DD-RSH-CAM gives Mn on Ca's site in Ca2NF (Fd-3m) an ε(2+/0) − Ev of 1.03 eV, an Ec − ε(2+/0) of 2.83 eV, an ε(0/-) − Ev of 2.17 eV, an Ec − ε(0/-) of 1.68 eV, an ε(-/2-) − Ev of 2.56 eV and an Ec − ε(-/2-) of 1.30 eV. HSE06 predicts that Sn on In's site in Ba2BiInSe5 (Cmc21) has an ε(+/0) − Ev of 1.43 eV, an Ec − ε(+/0) of 0.35 eV, an ε(0/-) − Ev of 1.46 eV and an Ec − ε(0/-) of 0.32 eV.